Simulation summary

Formula, System, Functional, Remark, Result
bare Co(0001), "reaction Ru(tmm)(CO)3 → Ru(tmm)(CO)2* + CO* (Ru(tmm)(CO)3 = tricarbonyl(trimethylenemethane)ruthenium) at a full inhibitor layer of ethanol (bound by EtOH → C2H5O* + ½ H2; 5.4 per nm²), 1.47 nm² cell", optB88-vdW//r²SCAN+rVV10, "not checked against measurements; from a constrained structure, not a true saddle; the inhibitors move aside, over an unknown barrier; the top may be a constrained point on the way into the layer", "apparent activation energy relative to the separated reactants 1.37 eV; ETS(inhibited) − ETS(uninhibited), each at its best site 3.59 eV"
amorphous Si3N4 with 4.3 NH2 and 4.3 NH per nm², "reaction Ru(tmm)(CO)3 → Ru(tmm)(CO)2* + CO (Ru(tmm)(CO)3 = tricarbonyl(trimethylenemethane)ruthenium) at a full inhibitor layer of methanesulfonic acid (bound by MeSO3H + NH2* → CH3SO3* + NH3; 3.4 per nm²), 1.16 nm² cell", HSE06-D3(BJ)//r²SCAN+rVV10, "not checked against measurements; from a constrained structure, not a true saddle; its edge-sharing tetrahedra may be unusually reactive; one patch of a glass that a learned potential made; the slab has a lower form", "apparent activation energy relative to the separated reactants 3.23 eV; barrier height measured from the adsorbed state 3.91 eV; ETS(inhibited) − ETS(uninhibited), each at its best site 2.39 eV"
pristine Mo(110), "reaction [O]* + MoCl5 → Cl* + [O]MoCl4* at a full inhibitor layer of pivalic acid (bound by tBuCOOH → C5H9O* + O* + ½ H2; 2.6 per nm²), surface cell area 1.54 nm²", optB88-vdW//r²SCAN+rVV10, "not checked against measurements; from a constrained structure, not a true saddle; the top may be a constrained point on the way into the layer", apparent activation energy relative to the separated reactants -0.60 eV
pristine Cu(111), "reaction HfCl4 → HfCl3* + Cl* at a full inhibitor layer of diethyl sulfide (bound by Et2S → C4H9S* + ½ H2; 2.7 per nm²), less one molecule per cell,, surface cell area 1.48 nm²", optB88-vdW//r²SCAN+rVV10, "not checked against measurements; the inhibitors move aside, over an unknown barrier", "apparent activation energy relative to the separated reactants -0.97 eV; barrier height measured from the adsorbed state 0.26 eV; ETS(inhibited) − ETS(uninhibited), each at its best site -0.27 eV; reaction energy with the products still adsorbed, referenced to the separated reactants -1.03 eV"
pristine Ru(0001), "reaction HfCp(NMe2)3 → Hf(C5H5)(NMe2)2* + NMe2* (HfCp(NMe2)3 = (cyclopentadienyl)tris(dimethylamido)hafnium) at a full inhibitor layer of 3-hexyne (bound by hexyne → C6H9* + ½ H2; 3.2 per nm²), less one molecule per cell,, surface cell area 1.57 nm²", rev-vdW-DF2//r²SCAN+rVV10, not checked against measurements, "apparent activation energy relative to the separated reactants 2.11 eV; barrier height measured from the adsorbed state 2.76 eV; ETS(inhibited) − ETS(uninhibited), each at its best site 3.88 eV; reaction energy with the products still adsorbed, referenced to the separated reactants 1.09 eV"
amorphous SiO2 with 4.1×10¹⁴ OH/cm², "reaction O-[C4H12NSi]* + AlMe3 → O-AlMe2* + [C4H12NSi]Me (AlMe3 = trimethylaluminium) at a full inhibitor layer of bis(dimethylamino)dimethylsilane (bound by SiMe2(NMe2)2 + H* → SiC4H12N* + C2H7N; 2.1 per nm²), less one molecule per cell,, surface cell area 1.45 nm²", optB88-vdW//r²SCAN+rVV10, not checked against measurements; one patch of a glass that a learned potential made; the reference layer relaxed to a lower form; the slab has a lower form, "apparent activation energy relative to the separated reactants 0.84 eV; barrier height measured from the adsorbed state 2.01 eV; reaction energy with the products still adsorbed, referenced to the separated reactants -0.96 eV; reaction energy including product desorption, relative to the separated reactants 0.25 eV"
"hydroxylated monoclinic ZrO2(-111), with 4.5 bridging OH per nm²", "reaction O-H* + HfCp2Me2 → O-Hf(C5H5)Me2* + CpH (HfCp2Me2 = bis(cyclopentadienyl)dimethylhafnium), 1.33 nm² cell", rev-vdW-DF2//r²SCAN+rVV10, r2SCAN+rVV10 missed its lab check on barriers; a lower path may exist, apparent activation energy relative to the separated reactants -0.04 eV
amorphous HfO2 with 6.7 OH per nm², "reaction O-H* + HfCp(NMe2)3 → O-Hf(C5H5)(NMe2)2* + HNMe2 (HfCp(NMe2)3 = (cyclopentadienyl)tris(dimethylamido)hafnium) at a full inhibitor layer of ethanethiol (bound by EtSH + OH* → C2H5S* + H2O; 3.3 per nm²), 1.19 nm² cell", HSE06-D3(BJ)//r²SCAN+rVV10, "not checked against measurements; a surface atom is drawn up, over an unknown barrier; an unconfirmed saddle; one patch of a glass that a learned potential made", "apparent activation energy relative to the separated reactants -0.22 eV; barrier height measured from the adsorbed state 0.79 eV; ETS(inhibited) − ETS(uninhibited), each at its best site 1.53 eV"
clean (110)-oriented NiAl surface, "reaction Hf(NMe2)4 → C8H23HfN4* + H* (by C-H scission; Hf(NMe2)4 = tetrakis(dimethylamido)hafnium) at a full inhibitor layer of aniline (bound by aniline → C6H6N* + ½ H2; 4.3 per nm²), surface cell area 0.92 nm²", optB88-vdW//r²SCAN+rVV10, "not checked against measurements; a higher saddle may lie on the way; an unconfirmed saddle; the inhibitors move aside, over an unknown barrier", "apparent activation energy relative to the separated reactants 2.15 eV; barrier height measured from the adsorbed state 3.16 eV; ETS(inhibited) − ETS(uninhibited), each at its best site 3.38 eV"
clean (100)-oriented TiN surface, "reaction RuCp2 → C10H9Ru* + H* (by C-H scission, with the H going to the surface's N; RuCp2 = bis(cyclopentadienyl)ruthenium) at a full inhibitor layer of butanal (bound by butanal → C4H7O* + ½ H2; 5.6 per nm²), less one molecule per cell,, surface cell area 1.78 nm²", optB88-vdW//r²SCAN+rVV10, not checked against measurements; a spectator ligand has slipped on or left its metal; an unconfirmed saddle, "apparent activation energy relative to the separated reactants 2.60 eV; barrier height measured from the adsorbed state 3.36 eV; ETS(inhibited) − ETS(uninhibited), each at its best site 2.29 eV"
amorphous Al2O3 with 7.2×10¹⁴ OH/cm², "reaction O-H* + SiH4 → O-SiH3* + H2, surface cell area 1.11 nm²", HSE06-D3(BJ)//r²SCAN+rVV10, r2SCAN+rVV10 missed its lab check on barriers; a higher saddle may lie on the way; an unconfirmed saddle; one patch of a glass that a learned potential made; other bonds change too; the slab has a lower form, apparent activation energy relative to the separated reactants 0.38 eV
"a-SiBCN (8 at.% H, Si28B24N54C8H10 supercell)", "reaction Si-N + NH3 → Si-NH2 + H-N of one molecule with one Si-N bond, one site chosen for a low TS energy: bond length 1.71 Å, Si under attack bound to 2 N and 1 C, departing N bound to 3 Si at 112° and 114° from the bond", r²SCAN+rVV10, "barely checked against measurements; the glass is a bond-switching model; this glass's gap and easiest reactions may be those of defects; probably about 0.2 eV too low, to judge by coupled cluster on molecules; the attacked bond doesn't fully break", ΔE‡ (relative to the separated gas molecule and glass) -0.40 eV; barrier to reaction from the molecule's energetically most favourable state beside the bond 1.48 eV
pristine Pt(111), "reaction HfCp2Cl2 → Hf(C5H5)2Cl* + Cl* (HfCp2Cl2 = dichlorobis(cyclopentadienyl)hafnium), surface cell area 1.07 nm²", rev-vdW-DF2//r²SCAN+rVV10, r2SCAN+rVV10 missed its lab check on barriers; its electronic state is in doubt; the saddle covers only part of the step; the saddle may be that of another motion, apparent activation energy relative to the separated reactants -0.90 eV
amorphous Ta2O5 with 4.7×10¹⁴ OH/cm², "reaction [C6H6N]* + MoO2Cl2 → Cl* + [C6H6N]MoO2Cl at a full inhibitor layer of aniline (bound by aniline + OH* → C6H6N* + H2O; 3.9 per nm²), less one molecule per cell,, surface cell area 1.27 nm²", r²SCAN+rVV10, not checked against measurements; one patch of a glass that a learned potential made; the slab has a lower form, "apparent activation energy relative to the separated reactants -0.08 eV; barrier height measured from the adsorbed state 0.58 eV; reaction energy including product desorption, relative to the separated reactants 0.29 eV"
bare W(110), "reaction [C4H9O3P]H* + HfCp2Me2 → [C4H9O3P]Hf(C5H5)2Me* + CH4 (HfCp2Me2 = bis(cyclopentadienyl)dimethylhafnium) at a full inhibitor layer of butylphosphonic acid (bound by BuPO3H2 → PC4H10O3* + ½ H2; 5.4 per nm²), less one molecule per cell,, 1.48 nm² cell", optB88-vdW//r²SCAN+rVV10, not checked against measurements; the reference layer relaxed to a lower form, "apparent activation energy relative to the separated reactants 1.20 eV; reaction energy with the products still adsorbed, referenced to the separated reactants 0.87 eV; reaction energy including product desorption, relative to the separated reactants 0.50 eV"
amorphous Hf2Si2O5N2, "reaction Si-O + HF → Si-F + H-O of one molecule with one Si-O bond, at one 1.68 Å bond picked as typical, with the attacked Si bonded to 2 O and 2 N, and the leaving O to 1 Si and 2 Hf at angles of 92° and 127° to the bond", rev-vdW-DF2 on r²SCAN+rVV10 geometries, "barely checked against measurements; a learned potential made the glass; other bonds change too; probably about 0.2 eV too low, to judge by coupled cluster on molecules; the search is unsure in glasses with a metal; the highest of 2 saddles; the attacked bond doesn't fully break; a higher saddle may lie on the way", ΔE‡ (relative to the separated gas molecule and glass) 0.75 eV; barrier to reaction from the molecule's energetically most favourable state beside the bond 0.96 eV